Q: What does TM give for MgCd$_2$HgTe$_4$ (P3m1, trigonal)?
A: The mean electron effective mass is 0.07 m_e.

Task: estimate the r²SCAN+D3(BJ) result for C14H14Cl2N2O4Pt (C2/c) (at 4.5 GPa).
Answer: mean electron effective mass 3.20 m_e

Q: What does r2SCAN give for La$_3$LuSc$_2$O$_9$ (P3m1, trigonal) ((0001) plane strained biaxially by -3%)?
A: The mean electron effective mass is 1.71 m_e.

Task: estimate the vdW-DF-C09 result for CdHfN$_2$ (P3m1, trigonal).
Answer: mean electron effective mass 0.20 m_e

Task: estimate the PBEsol result for HfGeSi2O8 (P3).
Answer: mean electron effective mass 0.65 m_e

Task: estimate the HSE06+D3(BJ) result for C17H22B10 (P-1) (at 4 GPa).
Answer: mean electron effective mass 2.57 m_e

Task: estimate the r2SCAN result for TiSi4C5 (R3m) (+1% uniaxial strain along [1-100]).
Answer: mean electron effective mass 0.51 m_e

Q: What does PBEsol give for Cs$_2$LiIrO$_6$ (Fm$\bar{3}$m, cubic)?
A: The mean electron effective mass is 0.84 m_e.